Computed values

We ran HSE (32% exact exchange) with Kumagai-Oba charge correction on Ge in Al36Ga12N48 at −2% strain and found that its (+/−) depth is 0.603 eV, its correlation energy U is -0.580 eV and its optical ionisation energy is 2.53 eV.
When the Sn center in Al₂₈Ga₂₀N₄₈ is calculated with HSE (32% exact exchange) with Kumagai-Oba charge correction, the (+/−) depth is 0.387 eV, the correlation energy U is -0.223 eV and the optical ionisation energy is 1.99 eV.
When the S center in Al₄₁Ga₇N₄₈ is calculated with HSE (32% exact exchange) with Kumagai-Oba charge correction, the (+/−) depth is 0.219 eV and the correlation energy U is 0.146 eV.
We ran VASP (PBEsol, Makov-Payne) on Al₃₃Ga₁₃B₂N₄₈ doped with carbon and strained to −2% and found that its (+/−) depth is 0.356 eV and its optical ionisation energy is 1.68 eV.
When Al₄₈N₄₈ doped with selenium and strained to +1% is calculated with VASP (PBEsol, Makov-Payne), the (+/−) depth is -0.184 eV, the correlation energy U is 0.485 eV and the optical ionisation energy is 0.519 eV.
We ran VASP (PBEsol, Makov-Payne) on Se in Al31Ga17N48 and found that its (+/−) depth is -0.465 eV, its correlation energy U is 1.02 eV and its optical ionisation energy is 0.216 eV.
We ran HSE (32% exact exchange) with Kumagai-Oba charge correction on C in Al22Ga26N48 at +1% strain and found that its (+/−) depth is 0.584 eV, its correlation energy U is 0.548 eV and its optical ionisation energy is 1.88 eV.
When the C center in Al₄₄Ga₄N₄₈ is calculated with VASP (PBEsol, Makov-Payne), the (+/−) depth is 0.753 eV and the correlation energy U is -0.315 eV.
When the S center in Al₄₅In₃N₄₈ is calculated with our DFT code (r2SCAN, Freysoldt), the (+/−) depth is 0.0672 eV, the correlation energy U is -0.0329 eV and the optical ionisation energy is 1.04 eV.
We ran VASP (PBEsol, Makov-Payne) on the O center in Al₂₆Ga₂₂N₄₈ and found that its (+/−) depth is -0.273 eV and its correlation energy U is 0.633 eV.
We ran VASP (PBEsol, Makov-Payne) on Se in Al30Ga16B2N48 at −1% strain and found that its (+/−) depth is 0.0388 eV, its correlation energy U is 0.0254 eV and its optical ionisation energy is 0.836 eV.
We ran HSE (32% exact exchange) with Kumagai-Oba charge correction on Al₃₁Ga₁₆B₁N₄₈ doped with selenium and strained to −1% and found that its (+/−) depth is 0.492 eV, its correlation energy U is 0.111 eV and its optical ionisation energy is 1.36 eV.
We ran VASP (PBEsol, Makov-Payne) on Al₃₄Ga₁₄N₄₈ doped with selenium and strained to −2% and found that its (+/−) depth is -0.414 eV, its correlation energy U is 0.927 eV and its optical ionisation energy is 0.370 eV.
We ran VASP (PBEsol, Makov-Payne) on the C center in Al₃₇Ga₄In₄B₃N₄₈ and found that its (+/−) depth is 0.334 eV and its correlation energy U is 0.351 eV.
We ran our DFT code (r2SCAN, Freysoldt) on Al₂₀Ga₂₆B₂N₄₈ doped with carbon and strained to −1.5% and found that its (+/−) depth is 0.229 eV and its correlation energy U is 0.0532 eV.
When Al₃₀Ga₁₈N₄₈ doped with tin and strained to −1% is calculated with VASP (PBEsol, Makov-Payne), the (+/−) depth is 0.0150 eV and the correlation energy U is 0.0628 eV.